Computed values

DFT-r2SCAN gives orthorhombic Ga3N2 [Cmc21] a crystal density of 6.16 g/cm3, an energy relative to competing phases of 41 meV atom⁻¹, a cohesion energy of 4.10 eV per atom and a DOS(E_F) of 0.08 per eV per atom.

r2SCAN+U+rVV10 gives monoclinic TiNi2BiO6 [P21] a crystal density of 6.63 g/cm3 and an energy relative to competing phases of 91 meV atom⁻¹.